We ran GGA-PBE on a neutral carbon vacancy (V_{C}) in Pu2C3-type lanthanum sesquicarbide (40-atom supercell) and found that its mean outward shift of the defect site's first shell of neighbours is -0.244 Å and its largest shift of a host atom is 0.362 Å.

When the (10-10) surface of potassium bismuth sulfide (space group R-3m) (slab thickness = 7.2 Å) is calculated with GGA-PBE, the electron affinity is 4.22 eV.